Simulation summary

According to MACE-MPA-0 (machine-learned potential), a neutral Al vacancy in Ti4AlSnC2 (P-6m2) (32-atom cell, from the pure elements) has a formation energy of 2.3 eV.